Computed values

formula; symmetry; case; theory; calculated direct gap Eg,dir [eV]; experimental value
RbNaH2O2; Pm; -; GW (G₀W₀@PBE); 5.267; -
trigonal ordered Sn0.4Si0.6C; P3m1, trigonal; -; GW (G₀W₀@PBE); 2.667; -
YGa2AlO6; Cm; on the lattice of InGa2AlO6; HSE06 hybrid DFT; 5.070; -
B2 rubidium chloride; -; (111)-plane biaxial strain: +3%; DFT (PBE); 4.718; unstrained RbCl (NaCl type, Fm-3m): band gap 8.2 eV